DFT results

amorphous InGaZnO4 (a-InGaZnO4), O atom (bonded to 1 In and 2 Ga; 3.83 Å from the defect) at interstitial H (charge +1; as a hydroxyl; nearest metals Zn at 2.3 Å, Ga at 2.4 Å, Zn at 2.8 Å, In at 3.0 Å and Ga at 3.1 Å)
functional: HSE06 on r²SCAN geometries
remark: such values missed their lab check; a learned potential made the glass; the structure isn't a minimum in HSE06; includes a lasting rearrangement of the glass
C_Q(¹⁷O): 5.50 MHz